Q: What does PBE give for a neutral Nb vacancy in δ′-NbN [P63/mmc] (36-atom cell, N-rich) (remark: doubtful: it includes the strain energy of another functional's geometry)?
A: The energy of formation is -0.94 eV.